DFT results

| Crystal | Case | Theory | Remark | Result |
|---|---|---|---|---|
| tetragonal rutile stannic oxide | Nb_Sn–Zn_Sn, charge 0, spin 1/2, about Cs symmetry, nucleus: Sn with 6 O at 2.00 to 2.17 Å, 2.17 Å from the atom with the most spin | PBEsol on HSE06 geometries | the isotropic part lacks core polarization | isotropic ¹¹⁹Sn hyperfine coupling constant A_iso 156 MHz; ¹¹⁹Sn dipolar hyperfine coupling T (A∥ = a_iso + 2T) 4.23 MHz |
| amorphous SiOCN with 11% H (modelled as Si40O40N18C10H14) | one He atom, at one cell's bottleneck, in a ring of 8 Si, 2 C, 1 N and 5 O atoms, centred 2.14 Å from the nearest atom of the undisturbed glass, closest contact He to H 2.19 Å | transition-state theory on r2SCAN+rVV10 | not checked against measurements; the glass is a bond-switching model; uncertain by an order of magnitude or more; a real film may be far more permeable | log10 permeability coefficient (mol m⁻¹ s⁻¹ Pa⁻¹) for that cell at 25 °C, dilute gas -18.2; log10 permeability coefficient (mol m⁻¹ s⁻¹ Pa⁻¹) for that cell at 200 °C, dilute gas -16.2; log10 permeability coefficient (mol m⁻¹ s⁻¹ Pa⁻¹) for that cell at 400 °C, dilute gas -15.2 |